gaseous MoO2Cl2(NHMe2), name: dichloro(dimethylamine)dioxomolybdenum by ωB97X-D3(BJ) -> centre-to-ligand Mo–O distance 1.670 Å, shortest Mo–Cl bond length (central atom to ligand) 2.283 Å, longest Mo–Cl distance from the central atom to a ligand 2.344 Å, Mo–N interatomic distance 2.290 Å, bond angle ∠(Cl–Mo–Cl) 90 °, smallest Cl–Mo–N bond angle 77 °
first activated complex formed when an aqueous H2PO4⁻ ion breaks the molybdenum–oxygen bond of the MoO3 model compound MoO2(OH)-OMoO2OH, 3 further explicit waters, etchant at 1 mol/L, a path on which the metal first binds the new group; at this point: Mo-O forms and H transfer by B3LYP-D4/C-PCM -> Mo–O distance to the leaving group 1.879 Å, imaginary frequency magnitude 424 cm^-1, r(Mo–O, forming) 2.606 Å, bond angle between the attacking and departing groups 76 °
gas-phase reaction MoOF4 + SiH3OH → MoO(OSiH3)F3 + HF, second reactant: a molecular model of a lone silanol, in its smallest model; surface modeled: silica by ωB97X-D3(BJ) -> Mo-O distance (new bond, first product) 1.83 Å, Mo–O Mayer bond order in the first product (new bond) 0.97, net atomic charge of Mo in the first product by Hirshfeld partitioning 1.10 e, newly formed H–F bond distance in product 2 0.93 Å, Mayer bond order (MBO) of the newly formed H–F bond in the second product 0.97
gas-phase reaction MoF6 + CH3OH → Mo(CH3O)F5 + HF by ωB97X-D3(BJ) -> Mo-O distance (new bond, first product) 1.79 Å, Mo–O Mayer bond order in the first product (new bond) 1.17, net atomic charge of Mo in the first product by Hirshfeld partitioning 1.09 e, newly formed H–F bond distance in product 2 0.93 Å, Mayer bond order (MBO) of the newly formed H–F bond in the second product 0.97
TS3 for Mo–O bond cleavage in MoO2(OH)-OMoO2OH (MoO3 cluster model) by aqueous HF2⁻, 3 further explicit waters, etchant at 1 mol/L, a path on which the metal first binds the new group; at this point: Mo-O breaks by B3LYP-D4/C-PCM -> Mo–O distance to the leaving group 3.535 Å, imaginary frequency magnitude 42 cm^-1
gaseous MoOF2⁻, doublet, anion of: difluorooxomolybdenum by ωB97X-D3(BJ) -> Mo–O interatomic distance 1.679 Å, centre-to-ligand Mo–F distance 1.932 Å, bond angle ∠(F–Mo–F) 115 °, F-Mo-O bond angle 123 °
second transition state in the aqueous cleavage of the Mo-O bond of MoO2(OH)-OMoO2OH (a cluster model of MoO3) by HF2⁻ with NH4⁺, 3 further explicit waters, etchant at 1 mol/L, its parts already together, a path on which the metal first binds the new group; at this point: Mo-O breaks and 2 H transfers by B3LYP-D4/C-PCM -> Mo–O distance to the leaving group 2.739 Å, imaginary frequency magnitude 780 cm^-1
an intermediate of the gas-phase reaction MoOF4 + HOSiH2OSiH2OH → MoO(OSiH2OSiH2OH)F3 + HF, singlet, whose only reacting bonds are the old H-O and the new H-F, off the path; path: proton relay through the neighboring OH; second reactant: a molecular model of a pair of neighbouring silanols; surface modeled: silica by ωB97X-D3(BJ) -> r(Mo–O) for the bond made in the reaction 2.41 Å, Mo-O MBO (bond formed on reaction) 0.26, r(H–F) for the bond made in the reaction 0.95 Å, H-F MBO (bond formed on reaction) 0.89, r(H–O) for the bond made in the reaction 3.67 Å, H-O MBO (bond formed on reaction) 0.00
gaseous Mo(O)HF2 by PBE0-D3(BJ) -> central-atom-to-ligand Mo-O distance 1.645 Å, central-atom-to-ligand Mo-H distance 1.669 Å, central-atom-to-ligand Mo-F distance 1.858 Å, IAO charge on the central Mo 1.60 e, QTAIM charge on the central Mo 2.32 e
gaseous MoOBr4⁺, doublet, rearranged, cation of: tetrabromooxomolybdenum by ωB97X-D3(BJ) -> Mo–O interatomic distance 1.618 Å, shortest molybdenum–bromine distance 2.330 Å
gaseous MoO2, name: molybdenum dioxide by ωB97X-D3(BJ) -> centre-to-ligand Mo–O distance 1.682 Å, bond angle ∠(O–Mo–O) 116 °
transition state in the aqueous cleavage of the Mo-O bond of MoO2(OH)-OMoO2OH (a cluster model of MoO3) by water (helped by NH3), 3 further explicit waters, etchant at 1 mol/L, hydrolysis; at this point: Mo-O breaks and H transfer by B3LYP-D4/C-PCM -> Mo–O distance to the leaving group 2.589 Å, imaginary frequency magnitude 675 cm^-1
gaseous MoO2Cl2(CO) by PBE0-D3(BJ) -> central-atom-to-ligand Mo-O distance 1.662 Å, central-atom-to-ligand Mo-Cl distance 2.258 Å, central-atom-to-ligand Mo-C distance 3.073 Å, IAO charge on the central Mo 1.56 e, QTAIM charge on the central Mo 2.49 e
the gas-phase protolysis MoF6 + HCOOH → Mo(HCOO)F5 + HF by ωB97X-D3(BJ) -> Mo-O distance (new bond, first product) 1.84 Å, Mo–O Mayer bond order in the first product (new bond) 1.06, net atomic charge of Mo in the first product by Hirshfeld partitioning 1.12 e, newly formed H–F bond distance in product 2 0.93 Å, Mayer bond order (MBO) of the newly formed H–F bond in the second product 0.97
gaseous MoOCl(NEt2)⁺, doublet, cation of: chloro(diethylamido)oxomolybdenum by ωB97X-D3(BJ) -> Mo–O interatomic distance 1.632 Å, Mo–Cl interatomic distance 2.218 Å, Mo–N interatomic distance 1.855 Å, Cl-Mo-N bond angle 123 °, Cl-Mo-O bond angle 119 °, N-Mo-O bond angle 114 °
gaseous MoO2(Me-amd)2, Me-amd: N,N'-dimethylacetamidinato by PBE0-D3(BJ) -> central-atom-to-ligand Mo-O distance 1.687 Å, shortest centre–ligand Mo–N bond length 2.066 Å, maximum centre–ligand Mo–N bond distance 2.310 Å, IAO charge on the central Mo 1.70 e, QTAIM charge on the central Mo 2.65 e
aqueous MoO2(OH)-OMoO2OH, before any attack on the bond shown by the dash by B3LYP-D4/C-PCM -> Mo–O distance to the leaving group 1.880 Å
transition state of the gas-phase oxygen transfer MoO3 + CO → MoO2 + CO2, singlet path by ωB97X-D3(BJ) -> bond-breaking Mo···O distance 1.82 Å, Mayer bond order of the breaking Mo–O bond 1.18, length of the developing carbon–oxygen bond 1.64 Å, Mayer bond order (MBO) of the C–O bond being formed 0.50
gaseous MoOCl(NH2)⁻, doublet, anion of: amidochlorooxomolybdenum by ωB97X-D3(BJ) -> Mo–O interatomic distance 1.679 Å, Mo–Cl interatomic distance 2.356 Å, Mo–N interatomic distance 2.001 Å, Cl-Mo-N bond angle 120 °, Cl-Mo-O bond angle 121 °, N-Mo-O bond angle 119 °
reactant complex of the gas-phase reaction MoH2Cp2 + HOSiH2OSiH2OH → MoH(OSiH2OSiH2OH)Cp2 + H2, singlet; path: proton relay through the neighboring OH; second reactant: a molecular model of a pair of neighbouring silanols; surface modeled: silica by ωB97X-D3(BJ) -> r(Mo–O) for the bond made in the reaction 3.66 Å, Mo-O MBO (bond formed on reaction) 0.00, H–H distance (bond formed in the reaction) 1.91 Å, Mayer bond index for the H-H bond formed by the reaction 0.04, r(H–O) for the bond made in the reaction 4.14 Å, H-O MBO (bond formed on reaction) 0.00
product complex of the gas-phase oxygen transfer MoO2Cl2 + CO → MoOCl2 + CO2, singlet by ωB97X-D3(BJ) (remark: spin-contaminated) -> interatomic distance R(Mo-O) for the bond cleaved during the reaction 2.49 Å, molybdenum-oxygen bond order from Mayer analysis for the bond that the reaction breaks 0.12, r(C–O) for the bond made in the reaction 1.17 Å, C-O MBO (bond formed on reaction) 1.81
pre-reactive complex in the gas-phase reaction of MoO2Br2 with Si(OSiH3)3 to give MoOBr2 and Si(O)(OSiH3)3, doublet; second reactant: a molecular model of an E′ centre, which is a threefold Si with an unpaired electron; surface modeled: silica by ωB97X-D3(BJ) -> interatomic distance R(Mo-O) for the bond cleaved during the reaction 1.67 Å, molybdenum-oxygen bond order from Mayer analysis for the bond that the reaction breaks 1.90, r(Si–O) for the bond made in the reaction 3.02 Å, Si-O MBO (bond formed on reaction) 0.00
gaseous MoO2MeCl⁻, doublet, anion of: chloro(methyl)dioxomolybdenum by ωB97X-D3(BJ) -> centre-to-ligand Mo–O distance 1.711 Å, Mo–C interatomic distance 2.145 Å, Mo–Cl interatomic distance 2.381 Å, C-Mo-Cl bond angle 92 °, C-Mo-O bond angle 106 °, Cl-Mo-O bond angle 114 °
product complex of the gas-phase silylation MoO2(acac)2 + Si2H6 → MoO2(SiH3)(acac) + SiH3OC(CH3)(CHC(CH3)(O)), singlet; acac: acetylacetonate by ωB97X-D3(BJ) -> interatomic distance R(Mo-O) for the bond cleaved during the reaction 4.51 Å, molybdenum-oxygen bond order from Mayer analysis for the bond that the reaction breaks 0.00, Si–Si distance (breaking bond) 7.30 Å, Mayer bond order of the breaking Si–Si bond 0.00, r(Mo–Si) for the bond made in the reaction 2.55 Å, Mo-Si MBO (bond formed on reaction) 0.94
gaseous MoO3⁻, doublet, anion of: molybdenum trioxide by ωB97X-D3(BJ) -> centre-to-ligand Mo–O distance 1.730 Å, bond angle ∠(O–Mo–O) 117 °
gaseous MoOS2, name: oxodisulfidomolybdenum by ωB97X-D3(BJ) -> Mo–O interatomic distance 1.668 Å, centre-to-ligand Mo–S distance 2.106 Å, O-Mo-S bond angle 110 °, bond angle ∠(S–Mo–S) 110 °
gaseous Mo(OH)3, name: trihydroxomolybdenum by ωB97X-D3(BJ) -> centre-to-ligand Mo–O distance 1.899 Å, bond angle ∠(O–Mo–O) 120 °
the gas-phase reaction MoOF4 + Si(OCH3)(OSiH3)3 → MoO(OSi(OSiH3)3)F3 + CH3F, second reactant: a molecular model of a methoxy group; surface modeled: silica by ωB97X-D3(BJ) (remark: the new group bends back onto the metal, which a surface may not allow) -> Mo-O distance (new bond, first product) 1.84 Å, Mo–O Mayer bond order in the first product (new bond) 0.98, net atomic charge of Mo in the first product by Hirshfeld partitioning 1.07 e
gaseous Mo(OH), name: hydroxomolybdenum by ωB97X-D3(BJ) -> Mo–O interatomic distance 1.924 Å
gaseous MoO2⁺, doublet, cation of: molybdenum dioxide by ωB97X-D3(BJ) -> centre-to-ligand Mo–O distance 1.641 Å, bond angle ∠(O–Mo–O) 107 °
first transition state for Mo-O bond cleavage by Cl⁻ in the MoO3 cluster model MoO2(OH)-OMoO2OH in water, 3 further explicit waters, etchant at 1 mol/L, a path on which the metal first binds the new group; at this point: Mo-Cl forms by B3LYP-D4/C-PCM -> Mo–O distance to the leaving group 1.875 Å, imaginary frequency magnitude 44 cm^-1, r(Mo–Cl, forming) 3.337 Å, bond angle between the attacking and departing groups 73 °
intermediate that forms as H2SO4 cleaves the Mo–O bond of an aqueous MoO2(OH)-OMoO2OH cluster representing MoO3, 3 further explicit waters, etchant at 1 mol/L, its parts already together, a path on which the metal first binds the new group; at this point: with the bond whole and a new group other than water on the metal by B3LYP-D4/C-PCM -> Mo–O distance to the leaving group 1.908 Å